At the DFT (r2SCAN) level, Pd4PtAu3 (I4/mmm) shows an electric field gradient V<sub>zz</sub> at Pt of 5.99 ×10²¹ V/m² and a Pt-site field-gradient asymmetry parameter of 0.00.
According to DFT (r2SCAN), the gold indium antimonide Au<sub>3</sub>In<sub>3</sub>Sb (R-3) has an electric field gradient V<sub>zz</sub> at Au of 7.88 ×10²¹ V/m², an Au-site field-gradient asymmetry parameter of 0.76, a magnitude of C<sub>Q</sub>(Au) of 104 MHz and a max. NQR freq. (Au) of 56.9 MHz.
At the r2SCAN+rVV10 level, AuNb2Te4 (P3m1) shows an electric field gradient V<sub>zz</sub> at Au of -17.4 ×10²¹ V/m², an Au-site field-gradient asymmetry parameter of 0.00, a magnitude of C<sub>Q</sub>(Au) of 230 MHz and a max. NQR freq. (Au) of 115 MHz.
At the DFT (r2SCAN) level, LaIr intermetallic (Pnma) shows an electric field gradient V<sub>zz</sub> at Ir of 18.5 ×10²¹ V/m² and an Ir-site field-gradient asymmetry parameter of 0.09.
At the DFT (r2SCAN) level, Sc<sub>6</sub>PS<sub>2</sub> (C2/m) shows an electric field gradient V<sub>zz</sub> at P of 0.69 ×10²¹ V/m², a P-site field-gradient asymmetry parameter of 0.97, an electric field gradient V<sub>zz</sub> at S of 0.97 ×10²¹ V/m², a S-site field-gradient asymmetry parameter of 0.68, a magnitude of C<sub>Q</sub>(S) of 1.62 MHz and a max. NQR freq. (S) of 0.872 MHz.
At the DFT (r2SCAN) level, Mo<sub>3</sub>Rh<sub>6</sub>Pt intermetallic (P2<sub>1</sub>/m) shows an electric field gradient V<sub>zz</sub> at Pt of 3.47 ×10²¹ V/m² and a Pt-site field-gradient asymmetry parameter of 0.05.
According to DFT (r2SCAN), Hf<sub>2</sub>Ta<sub>2</sub>Ir intermetallic (I4/mmm) has an electric field gradient V<sub>zz</sub> at Ir of -22.5 ×10²¹ V/m², an Ir-site field-gradient asymmetry parameter of 0.00, a magnitude of C<sub>Q</sub>(Ir) of 443 MHz and a max. NQR freq. (Ir) of 222 MHz.
At the DFT (r2SCAN) level, HgGa<sub>4</sub>P<sub>4</sub>Se (R3m) shows an electric field gradient V<sub>zz</sub> at Hg of -30.9 ×10²¹ V/m², a Hg-site field-gradient asymmetry parameter of 0.00, a magnitude of C<sub>Q</sub>(Hg) of 289 MHz and a max. NQR freq. (Hg) of 145 MHz.
According to DFT (r2SCAN), RhPtGa<sub>2</sub> intermetallic (P4/mmm) has an electric field gradient V<sub>zz</sub> at Pt of 15.8 ×10²¹ V/m² and a Pt-site field-gradient asymmetry parameter of 0.00.
At the DFT (r2SCAN) level, Y<sub>3</sub>Ni<sub>2</sub>PtIn<sub>3</sub> intermetallic (P-62m) shows an electric field gradient V<sub>zz</sub> at Pt of 11.5 ×10²¹ V/m² and a Pt-site field-gradient asymmetry parameter of 0.00.
At the r2SCAN+rVV10 level, the strontium calcium nitride Sr<sub>7</sub>CaN<sub>3</sub> (P3m1) shows an electric field gradient V<sub>zz</sub> at Ca of 0.90 ×10²¹ V/m², a Ca-site field-gradient asymmetry parameter of 0.00, a magnitude of C<sub>Q</sub>(Ca) of 0.888 MHz, a max. NQR freq. (Ca) of 0.190 MHz, an electric field gradient V<sub>zz</sub> at N of -0.46 ×10²¹ V/m² and a N-site field-gradient asymmetry parameter of 0.93.
At the r2SCAN+rVV10 level, Sr<sub>2</sub>Pd<sub>3</sub>PtBi<sub>4</sub> intermetallic (P-4m2) shows an electric field gradient V<sub>zz</sub> at Pt of 1.85 ×10²¹ V/m² and a Pt-site field-gradient asymmetry parameter of 0.00.
At the DFT (r2SCAN) level, Ba<sub>8</sub>RhPtAg<sub>2</sub> intermetallic (P2/m) shows an electric field gradient V<sub>zz</sub> at Pt of -9.15 ×10²¹ V/m² and a Pt-site field-gradient asymmetry parameter of 0.28.
At the DFT (r2SCAN) level, Sc<sub>4</sub>NiRu intermetallic (P4/mmm) shows an electric field gradient V<sub>zz</sub> at Ni of 1.11 ×10²¹ V/m², a Ni-site field-gradient asymmetry parameter of 0.00, a magnitude of C<sub>Q</sub>(Ni) of 4.35 MHz and a max. NQR freq. (Ni) of 2.17 MHz.
According to DFT (r2SCAN), Co<sub>5</sub>Pt intermetallic (Cmmm) has an electric field gradient V<sub>zz</sub> at Pt of -1.14 ×10²¹ V/m² and a Pt-site field-gradient asymmetry parameter of 0.64.
According to DFT (r2SCAN), Y<sub>3</sub>Mg<sub>3</sub>IrCu<sub>2</sub> intermetallic (P-62m) has an electric field gradient V<sub>zz</sub> at Ir of 4.59 ×10²¹ V/m², an Ir-site field-gradient asymmetry parameter of 0.00, a magnitude of C<sub>Q</sub>(Ir) of 90.5 MHz and a max. NQR freq. (Ir) of 45.2 MHz.
According to DFT (r2SCAN), Sr<sub>2</sub>CaGa intermetallic (I-4) has an electric field gradient V<sub>zz</sub> at Ca of -2.28 ×10²¹ V/m², a Ca-site field-gradient asymmetry parameter of 0.82, a magnitude of C<sub>Q</sub>(Ca) of 2.25 MHz, a max. NQR freq. (Ca) of 0.447 MHz, an electric field gradient V<sub>zz</sub> at Ga of 3.06 ×10²¹ V/m² and a Ga-site field-gradient asymmetry parameter of 0.70.
According to r2SCAN+rVV10, ordered Hg<sub>0.5</sub>Cd<sub>0.5</sub>Se (P3m1) has an electric field gradient V<sub>zz</sub> at Hg of -0.40 ×10²¹ V/m², a Hg-site field-gradient asymmetry parameter of 0.00, a magnitude of C<sub>Q</sub>(Hg) of 3.78 MHz and a max. NQR freq. (Hg) of 1.89 MHz.
At the r2SCAN+rVV10 level, Sr2PdPtBi4 (Amm2) shows an electric field gradient V<sub>zz</sub> at Pt of 5.12 ×10²¹ V/m² and a Pt-site field-gradient asymmetry parameter of 0.90.
At the DFT (r2SCAN) level, BaSrCa2Pt (P4/mmm) shows an electric field gradient V<sub>zz</sub> at Ba of -0.96 ×10²¹ V/m², a magnitude of C<sub>Q</sub>(Ba) of 5.48 MHz, a max. NQR freq. (Ba) of 2.74 MHz and an electric field gradient V<sub>zz</sub> at Sr of -10.3 ×10²¹ V/m².
According to r2SCAN+rVV10, Hg<sub>3</sub>GeTe<sub>2</sub>F<sub>6</sub> (P-3m1) has an electric field gradient V<sub>zz</sub> at Hg of -64.4 ×10²¹ V/m², a Hg-site field-gradient asymmetry parameter of 0.23, a magnitude of C<sub>Q</sub>(Hg) of 602 MHz and a max. NQR freq. (Hg) of 304 MHz.
At the DFT (r2SCAN) level, the strontium platinum silicide Sr<sub>2</sub>PtSi<sub>2</sub> (C2/m) shows an electric field gradient V<sub>zz</sub> at Pt of 12.5 ×10²¹ V/m² and a Pt-site field-gradient asymmetry parameter of 0.13.
At the DFT (r2SCAN) level, Ti<sub>2</sub>IrPdAl<sub>2</sub> intermetallic (P-6m2) shows an electric field gradient V<sub>zz</sub> at Ir of 23.4 ×10²¹ V/m² and an Ir-site field-gradient asymmetry parameter of 0.00.
At the r2SCAN+rVV10 level, AuF (P21/m) shows an electric field gradient V<sub>zz</sub> at Au of 3.89 ×10²¹ V/m², an Au-site field-gradient asymmetry parameter of 0.11, a magnitude of C<sub>Q</sub>(Au) of 51.5 MHz and a max. NQR freq. (Au) of 25.8 MHz.